First-principles data

Formula & Space group & Case & Method & Result & experiment \\
\hline
Nb6WFe & Amm2 & on the lattice of V6WFe & r²SCAN & DOS near E$_{F}$ (about ±0.2 eV) 0.577 states/eV per atom & - \\
Ca$_{3}$CuN$_{2}$O & P4/mmm & - & v2-sregTM & DOS near E$_{F}$ (about ±0.2 eV) 0.548 states/eV per atom & - \\
FeTe & P6$_{3}$/mmc & - & r²SCAN & DOS near E$_{F}$ (about ±0.2 eV) 0.870 states/eV per atom; mean Fermi speed 3.212 10⁵ m/s; spin polarization near the Fermi level -40.95 %; maximum spin magnetic moment on a single atom 2.882 Bohr magnetons & FeTe (P4/nmm): ordered moment 2 μB (for Fe, approximate, slightly off-stoichiometric) \\
Co2InGe & Fm-3m & - & r2SCAN+SOC & DOS near E$_{F}$ (about ±0.2 eV) 0.379 states/eV per atom; maximum spin magnetic moment on a single atom 0.936 Bohr magnetons; magnitude of the largest atomic orbital magnetic moment 0.035 Bohr magnetons & - \\